Computed values

Crystal; System; Theory; Remark; Areal density of contacts from the film's O to the electrode's Cu [per nm²]; Shortest length of contacts from the film's O to the electrode's Cu [Å]; Mean length of contacts from the film's O to the electrode's Cu [Å]; Areal density of contacts from the film's Pb to the electrode's Cu [per nm²]; Shortest length of contacts from the film's Pb to the electrode's Cu [Å]; Mean length of contacts from the film's Pb to the electrode's Cu [Å]
MFM capacitor at 0 V (ferroelectric: tetragonal P4mm PbTiO₃ (001), both electrodes: Cu (001)); 17 cation planes thick, ending in PbO, fcc Cu strained to fit the film, abrupt single-domain model, at the interface that the polarization points away from; r²SCAN+rVV10; "not checked against measurements; the electrode is strained by up to 8.7%"; 6.6; 1.87; 1.87; 6.6; 2.60; 2.60